Crystal & Functional & Shortest adatom–Co bond length at the global-minimum site [Å] & Height h at the preferred adsorption site, above the top atom of the clean surface [Å] & Bader charge q in the most favorable site [e] & Absolute Hirshfeld spin moment of the adatom at its most stable site [μ_B] & hcp−fcc hollow-site energy difference [eV] \\
\hline
gold adatom on cobalt (0001) & RPBE & 2.60 & 2.15 & -0.33 & 0.11 & -0.028 \\